## reaction SiClN(C(CH3)(NCH3))(CH3)* → Me-amd* + SiCl* on Sc/Si-terminated ScSi(010) (axes c < a < b), Me-amd: N,N'-dimethylacetamidinate
rev-vdW-DF2 results
remark: this method missed its lab check; the program warned about an electronic state; the barrier may be far too high, as the path may not begin at the reactant's lowest pose; no saddle was found on the path; further bonds break past the saddle
top of the proposed energy profile, referenced to the adsorbed reactant: 0.70 eV